compound & space group & functional & result \\
\hline
In$_{3}$AlSe$_{5}$S & #6 & r2SCAN & total magnetic moment per atom 0.00 μB per atom \\
Li$_{5}$Sr & #191 & PBEsol & total magnetic moment per atom 0.00 μB per atom \\
Li$_{2}$CrO$_{3}$ & #71 & HSE06 & mean atomic volume 8.1 A^3/atom \\
Pd$_{5}$Ga$_{3}$ & #65 & r2SCAN, from the optical spectrum & free-carrier plasma energy 4.73 eV \\
CoNi3Be4 & Im-3m & r2SCAN & room-temperature resistivity 3.7 micro-ohm cm \\
Cs2KLi3Sb2 & R3m & r2SCAN & total magnetic moment per atom 0.00 μB per atom \\
Th$_{3}$PtCd$_{5}$ & #174 & r2SCAN & mean atomic volume 24.9 A^3/atom \\
LaBeSi & #194 & PBE & total magnetic moment per atom 0.00 μB per atom \\